Calculated properties

| formula | symmetry | system | functional | remark | result |
|---|---|---|---|---|---|
| 3C-silicon carbide | - | B–B defect pair (B_C–B_C), charge-state-specific ground-state geometry | DD-r2SCAN | not checked against measurements | minimum principal component of the elastic dipole tensor for q = 0 (positive = expansive) -6.2 eV; median of the three elastic dipole tensor eigenvalues for the defect with charge 0 (positive when the crystal tends to expand) 21.8 eV; largest principal value of the elastic dipole tensor in charge state 0 (positive for lattice expansion) 22.2 eV |
| HfO2 | Pca21 | Si on Hf's site next to interstitial H, in its lowest form at each charge | DFT (r2SCAN) | not checked against measurements | lowest diagonal component of the elastic dipole tensor in its principal axes, for charge state -1 and a Fermi level at the valence band edge (positive if it swells the crystal) 8.7 eV; P_2 (principal elastic dipole components ordered P_1 ≤ P_2 ≤ P_3, positive = expansive), q = -1, E_F = E_VBM 9.5 eV; maximum principal elastic dipole, charge -1, E_F − E_VBM = 0 (positive for expansion) 13.5 eV |
| InGaZnO4 (IGZO) | P2/m, #10 | Hf–Li defect pair (Hf_In–Li_Zn), cations ordered, energetically most favourable configuration at each charge | HSEsol | the supercell may bias an open shell's anisotropy; not checked against measurements | lowest diagonal component of the elastic dipole tensor in its principal axes, for charge state +1 and a Fermi level at the valence band edge (positive if it swells the crystal) -3.2 eV; P_2 (principal elastic dipole components ordered P_1 ≤ P_2 ≤ P_3, positive = expansive), q = +1, E_F = E_VBM -1.0 eV; maximum principal elastic dipole, charge +1, E_F − E_VBM = 0 (positive for expansion) -0.2 eV |
| AlN (aluminum nitride) | - | native Al interstitial, charge-state-specific ground-state geometry | DD-r2SCAN | not checked against measurements | lowest diagonal component of the elastic dipole tensor in its principal axes, for charge state +3 and a Fermi level at the valence band edge (positive if it swells the crystal) 2.7 eV; P_2 (principal elastic dipole components ordered P_1 ≤ P_2 ≤ P_3, positive = expansive), q = +3, E_F = E_VBM 4.6 eV; maximum principal elastic dipole, charge +3, E_F − E_VBM = 0 (positive for expansion) 27.2 eV |
| CuAu-I ordered In0.5Ga0.5As | - | Si–vacancy defect pair (Si_In–V_Ga), alloy with ordered site occupancies, energetically preferred defect structure taken separately for each charge | DFT (r2SCAN) | not checked against measurements | lowest diagonal component of the elastic dipole tensor in its principal axes, for charge state -2 and a Fermi level at the valence band edge (positive if it swells the crystal) -13.3 eV; P_2 (principal elastic dipole components ordered P_1 ≤ P_2 ≤ P_3, positive = expansive), q = -2, E_F = E_VBM -12.1 eV; maximum principal elastic dipole, charge -2, E_F − E_VBM = 0 (positive for expansion) -9.4 eV |
| GaN (gallium nitride) | - | gallium–nitrogen divacancy (V_Ga–V_N), charge-state-specific ground-state geometry | hybrid DFT (HSE06) | not checked against measurements | lowest diagonal component of the elastic dipole tensor in its principal axes, for charge state -2 and a Fermi level at the valence band edge (positive if it swells the crystal) -4.6 eV; P_2 (principal elastic dipole components ordered P_1 ≤ P_2 ≤ P_3, positive = expansive), q = -2, E_F = E_VBM -4.6 eV; maximum principal elastic dipole, charge -2, E_F − E_VBM = 0 (positive for expansion) 2.5 eV |
| Si (silicon) | - | substitutional Mg dopant, charge-state-specific ground-state geometry | DFT (r2SCAN) | - | minimum principal component of the elastic dipole tensor for q = 0 (positive = expansive) 4.5 eV; median of the three elastic dipole tensor eigenvalues for the defect with charge 0 (positive when the crystal tends to expand) 5.3 eV; largest principal value of the elastic dipole tensor in charge state 0 (positive for lattice expansion) 11.1 eV |
| sapphire (alumina) | - | F–vacancy defect pair (F_O–V_O), charge-state-specific ground-state geometry | DD-r2SCAN | not checked against measurements | lowest diagonal component of the elastic dipole tensor in its principal axes, for charge state +1 and a Fermi level at the valence band edge (positive if it swells the crystal) -4.9 eV; P_2 (principal elastic dipole components ordered P_1 ≤ P_2 ≤ P_3, positive = expansive), q = +1, E_F = E_VBM -0.3 eV; maximum principal elastic dipole, charge +1, E_F − E_VBM = 0 (positive for expansion) 6.6 eV |